First-principles data

Compound & Space group & Method & Remark & Energy at which direct absorption first reaches 1 per micrometre [eV] & Calculated blueshift of the absorption onset from the bandgap [eV] & Energy at which direct absorption first reaches 10 per micrometre [eV] & Direct-transition absorption coefficient α(589 nm) [per μm] & Maximum theoretical PV efficiency for a 0.5-micrometer-thick absorber (direct absorption only) [%] \\
\hline
GaBaSbO₅ & No. 15 & r²SCAN shifted to the HSE06 gap & - & 4.09 & 0.36 & 4.98 & 0.00 & 0.0 \\
BiKP₂S₇ & No. 14 & r²SCAN+rVV10 shifted to the HSE06 gap & - & 3.31 & 0.07 & 3.45 & 0.00 & 2.2 \\
TaC₂H₆SeCl₅ & No. 36 & r²SCAN+rVV10 shifted to the HSE06 gap & - & 3.29 & 0.06 & 3.40 & 0.00 & 2.2 \\
MnRb₂Br₄ & No. 11 & r²SCAN+U+rVV10 shifted to the HSE06 gap & - & 5.01 & 0.20 & 5.32 & 0.00 & 0.0 \\
V₂GdSmO₈ & No. 119 & r²SCAN shifted to the HSE06 gap & 4f levels left out & 4.80 & 0.32 & 5.21 & 0.00 & 0.0 \\
C10H12Nd2O14 & P-1 & r²SCAN+rVV10 shifted to the HSE06 gap & 4f levels left out & 5.94 & 0.46 & 6.68 & 0.00 & 0.0 \\
C₉H₁₁AlO₂S & No. 2 & r²SCAN+rVV10 shifted to the HSE06 gap & - & 5.05 & 0.11 & 5.59 & 0.00 & 0.0 \\
C₁₅H₁₃BrCl₂N₂O₃ & No. 2 & r²SCAN+rVV10 shifted to the HSE06 gap & - & 4.27 & 0.53 & 4.42 & 0.00 & 0.1 \\
C12H11NO3S2 & P21 & r²SCAN+rVV10 shifted to the HSE06 gap & - & 3.98 & 0.00 & 3.98 & 0.00 & 0.0 \\
K₃Nb₃O₁₂B₂ & No. 189 & r²SCAN shifted to the HSE06 gap & - & 4.20 & 0.73 & 4.63 & 0.00 & 0.2 \\
NiNaHP₂O₇ & No. 2 & r²SCAN+U shifted to the HSE06 gap & - & 5.92 & 0.00 & 7.27 & 0.00 & 0.0 \\
Cs2VF6 & Cmcm & r²SCAN+U shifted to the HSE06 gap & - & 6.13 & 2.72 & 6.52 & 0.00 & 0.3 \\
C6H16Cl2N12O & Cmc21 & r²SCAN+rVV10 shifted to the HSE06 gap & - & 5.75 & 0.11 & 5.85 & 0.00 & 0.0 \\
ZrNaKCl₆ & No. 163 & r²SCAN+rVV10 shifted to the HSE06 gap & - & 5.17 & 0.02 & 5.21 & 0.00 & 0.0 \\
C₁₄H₂₆Cu₂N₄O₁₀ & No. 2 & r²SCAN+rVV10 shifted to the HSE06 gap & - & 4.45 & 1.03 & 5.67 & 0.00 & 0.2 \\
MgTi₂O₁₀P₂ & No. 14 & r²SCAN shifted to the HSE06 gap & - & 5.19 & 0.12 & 5.45 & 0.00 & 0.0 \\
InBr₂F & No. 12 & r²SCAN+rVV10 shifted to the HSE06 gap & - & 4.14 & 0.23 & 4.76 & 0.00 & 0.0 \\
TiCrF₅ & No. 12 & r²SCAN+U shifted to the HSE06 gap & - & 3.55 & 0.21 & 4.38 & 0.00 & 1.0 \\
Rb₃HSe₂O₈ & No. 12 & r²SCAN shifted to the HSE06 gap & - & 6.68 & 0.74 & 7.14 & 0.00 & 0.0 \\
Al₂MgCl₈ & No. 15 & r²SCAN+rVV10 shifted to the HSE06 gap & - & 6.80 & 0.18 & 7.67 & 0.00 & 0.0 \\
NpKF₈ & No. 129 & r²SCAN shifted to the HSE06 gap & - & 3.47 & 0.05 & 3.53 & 0.00 & 1.4 \\
m-MgB₁₂C₂ & - & r²SCAN shifted to the HSE06 gap & - & 4.05 & 0.77 & 4.66 & 0.00 & 0.1 \\
SrLaO2I & Cmcm & r²SCAN+rVV10 shifted to the HSE06 gap & - & 4.72 & 0.16 & 5.60 & 0.00 & 0.0 \\
InMgLiO₃ & No. 44 & r²SCAN shifted to the HSE06 gap & - & 4.59 & 0.39 & 5.14 & 0.00 & 0.0 \\